First-principles data

PBEsol predicts that W2MoAl in P42/mmc, #131 has a bulk elastic modulus of 259 GPa. GW (G₀W₀@r2SCAN) predicts that MgGa4As4Se in R3m, #160 has a calculated smallest direct gap of 1.347 eV. r2SCAN predicts that SrCuSi in P-6m2, #187 has a product of resistivity and electron mean free path in the ab plane of 10.63 10⁻¹⁶ Ω m² and a c-axis resistivity scaling figure of merit (ρ_0λ) of 67.58 10⁻¹⁶ Ω m². r2SCAN gives LaCuO3 in R-3c a heat of formation of -2.25 eV per atom. r2SCAN+SOC gives Ir2PtZn4 in Cmmm, #65 a N(E) within ~0.2 eV of E_F of 0.401 states/eV per atom. PET-OMat-S (machine-learned potential) predicts that zinc-blende Si0.5Ge0.5 in F-43m, #216 has a mean κ_lat (T = 300 K) of 114.5 W/m·K and a κ_l,avg (300 K, no isotope scattering) of 162.2 W/m·K. SevenNet-l3i5 (machine-learned potential) predicts that Co4Ti3Fe in Im-3m, #229 has a bulk elastic modulus of 169 GPa. LDA+SOC predicts that Ti3Ir2Ge3 in P-62m, #189 has a N(E) within ~0.2 eV of E_F of 0.749 states/eV per atom. r2SCAN+D4 gives ordered ZnSe0.5Te0.5 in R3m, #160 (remark: doubtful: it includes the strain energy of another functional's geometry) an energy relative to the P3m1 phase of -5.40 meV/atom. r2SCAN0 gives Sr5Se4Te in Immm a calculated bandgap of 3.71 eV. MACE-MPA-0+D3(BJ) (machine-learned potential) predicts that CN6O in Pnma, #62 (external pressure of 2 GPa) has a lowest zone-centre optic mode frequency (negative when imaginary) of 34.72 cm-1. DD-r2SCANH predicts that CsLaHgBr6 in P312, #149 (external pressure of 1 GPa) has a calculated smallest direct gap of 4.537 eV. PBEsol predicts that YNi4Sn in Cmmm, #65 (same cell size and shape as YNi4Ge) (remark: without LO-TO splitting) has a highest-frequency Γ mode without LO–TO splitting of 390 cm-1. vdW-DF3-opt2 predicts that In2Al2SbAs3 in P-4m2 (-1.5% uniaxial strain along [001]) has a calculated smallest direct gap of 0.176 eV. PBEsol predicts that MgSbS2Br in C2/m, #12 has a directionally averaged hole effective mass (harmonic mean) of 2.231 m_0, a Hill shear modulus of 25.31 GPa, an aggregate Young's modulus Y (VRH) of 62.66 GPa, an isotropic Poisson ratio (VRH) of 0.238 and a speed of sound (longitudinal, polycrystalline) of 4.166 km s⁻¹. SevenNet-l3i5+D3(BJ) (machine-learned potential) gives ScAl2CNO in R-3m, #166 (-3% axial strain in the [11-20] direction) a total energy per atom referenced to zero strain of 8.891 meV/atom and an applied uniaxial stress (σ > 0 for tension) of -8.595 GPa. r2SCAN predicts that Cs2SiCl5I in I4mm has a heat of formation of -1.68 eV per atom. vdW-DF-C09 gives Ba2MgCd3Ge4 in C222, #21 (+1% equibiaxial strain in (001), other strain components zero) a N(E) within ~0.2 eV of E_F of 0.347 states/eV per atom. TM gives LuCuO2 in P63/mmc, #194 (remark: doubtful) a directionally averaged hole effective mass (harmonic mean) of 4.932 m_0. PBEsol predicts that SnSi5C4Ge2 in P3m1 has a heat of formation of 0.31 eV per atom. HSE12s predicts that RhCu5 in Cmmm, #65 (sheared by +5.4% between the [100] and [001] axes) has a calculated bandgap of 0.00 eV. LDA gives ordered ZrS1.5Te0.5 in P3m1, #156 (+1% equibiaxial strain in (0001), other strain components zero) a N(E) within ~0.2 eV of E_F of 0.253 states/eV per atom. r2SCAN predicts that FrRbAg2Te2 in P-3m1, #164 (remark: without LO-TO splitting) has a highest-frequency Γ mode without LO–TO splitting of 128 cm-1. HSE06+D3(BJ) gives In2Se5S in P1 (+2% uniaxial strain along [001]) a calculated bandgap of 1.37 eV. LDA gives ordered SnSe1.5Te0.5 in P-6m2, #187 a mean atomic volume of 25.5 A^3/atom. HSE06 predicts that cassiterite (stannic oxide) (+0.8% axial strain in the [110] direction) has a calculated smallest direct gap of 2.880 eV, a total energy per atom referenced to zero strain of 0.858 meV/atom and an applied uniaxial stress (σ > 0 for tension) of 2.842 GPa. In experiments on unstrained SnO2 (P42/mnm), the band gap is 3.6 eV (bulk). HISS predicts that Pd2AuZn3 in P4/mmm, #123 has a lowest zone-centre optic mode frequency (negative when imaginary) of 62.13 cm-1. r2SCAN gives K2HfI6 in R-3, #148 (remark: doubtful) a CBM effective mass of 1.31 m_0. PBEsol predicts that Ag2SiS2Te in Imm2, #44 has a CBM effective mass of 0.13 m_0. PBEsol gives MgTiCuZn in F-43m, #216 a calculated bandgap of 0.00 eV. HSE06 predicts that GaAl3BAs5 in R3m, #160 has a calculated smallest direct gap of 0.967 eV. PBEsol predicts that CaCu2Sn2 in C2/m, #12 (-1% axial strain in the [001] direction) has a mean atomic volume of 20.6 A^3/atom.